DFT results

Compound & Space group & System & experiment & Method & Result \\
\hline
Sr$_{2}$YMnO$_{5}$ & P4/nmm, tetragonal & - & - & r²SCAN+U & density 5.24 g cm⁻³; energy relative to competing phases 56 meV/atom \\
Y$_{2}$Fe$_{2}$GaGe$_{2}$Si & P1, triclinic & NSP calculation & - & r2SCAN & density 6.41 g cm⁻³; cohesive energy E$_{c}$ 4.62 eV per atom; density of states at the Fermi energy 0.485 per eV per atom \\
CuFeCrO$_{3}$ & P$\bar{3}$, trigonal & - & - & r²SCAN+U & density 5.88 g cm⁻³; energy relative to competing phases 91 meV/atom; density of states at the Fermi energy 0.09 per eV per atom \\
FeO & C2/c, monoclinic & - & FeO (wüstite, Fm-3m): density = 5.7 g/cm³ & r²SCAN+U & density 5.79 g cm⁻³; energy relative to competing phases 10 meV/atom \\
W$_{3}$Te & P4/nmm, tetragonal & - & - & r2SCAN & density 14.61 g cm⁻³; energy relative to competing phases 225 meV/atom; cohesive energy E$_{c}$ 6.36 eV per atom; density of states at the Fermi energy 0.43 per eV per atom \\
La$_{2}$PtBiSb & P3m1, trigonal & - & - & r²SCAN+D4 & density 8.87 g cm⁻³; density of states at the Fermi energy 0.008 per eV per atom \\
La2MgSnTe6 & P4mm & - & - & r²SCAN+rVV10 & density 6.35 g cm⁻³; energy relative to competing phases 46 meV/atom; cohesive energy E$_{c}$ 4.08 eV per atom; density of states at the Fermi energy 0.14 per eV per atom \\
Y2In3N5 & R-3m & - & - & r2SCAN & density 7.34 g cm⁻³; energy relative to competing phases 102 meV/atom; cohesive energy E$_{c}$ 4.68 eV per atom \\
ZnOs$_{2}$O$_{6}$ & P4$_{2}$/mnm, tetragonal & - & - & r2SCAN & density 9.23 g cm⁻³; energy relative to competing phases -27 meV/atom; cohesive energy E$_{c}$ 5.10 eV per atom \\
Au$_{2}$RuO$_{5}$ & Cmmm, orthorhombic & - & - & r2SCAN & density 8.26 g cm⁻³; energy relative to competing phases 34 meV/atom; cohesive energy E$_{c}$ 3.92 eV per atom \\
TaMoO$_{4}$ & P2/c, monoclinic & - & - & r2SCAN & density 8.08 g cm⁻³; energy relative to competing phases 38 meV/atom; cohesive energy E$_{c}$ 6.71 eV per atom \\
BaSn$_{2}$O$_{5}$ & P$\bar{1}$, triclinic & NSP calculation & - & r2SCAN & density 6.48 g cm⁻³; cohesive energy E$_{c}$ 5.04 eV per atom \\
Ba$_{2}$GaSe$_{3}$ & C2/c, monoclinic & - & - & r2SCAN & density 4.93 g cm⁻³; energy relative to competing phases 43 meV/atom; cohesive energy E$_{c}$ 4.20 eV per atom \\
Co2IrB & Pnma & - & - & r2SCAN & density 12.91 g cm⁻³; energy relative to competing phases 23 meV/atom; cohesive energy E$_{c}$ 5.82 eV per atom; density of states at the Fermi energy 0.71 per eV per atom \\
SiP$_{2}$O$_{7}$ & C2/c, monoclinic & NSP calculation & SiP2O7 (AIII, monoclinic, P21/c): density = 3.046 g/cm³ (single crystal, X-ray density, X-ray diffraction) & r2SCAN & density 3.45 g cm⁻³; cohesive energy E$_{c}$ 5.60 eV per atom \\
Ag$_{2}$SnTe$_{2}$S & Cmc2$_{1}$, orthorhombic & - & - & r²SCAN+rVV10 & density 5.80 g cm⁻³; energy relative to competing phases 70 meV/atom; cohesive energy E$_{c}$ 3.12 eV per atom \\